tetragonal MnPd4Te in I4/mmm
functional: DFT-r2SCAN
ΔEf: -0.31 eV per atom